Computed values

ZrMoN [P31m] by r²SCAN → volume 13.8 Å³ per atom